{"formula": "rhombohedral YSc5AlN7", "sg": "R3m", "xc": "HSE06 hybrid DFT", "theoretical minimum direct band gap [eV]": 2.037, "harmonic average of the effective mass of holes over crystal directions [m_e]": 0.393}
{"formula": "In2BiSbS6", "sg": "Pmn21", "case": "+1.5% biaxial strain in the (100) plane", "xc": "PBEsol+D3(BJ)", "theoretical minimum direct band gap [eV]": 1.614}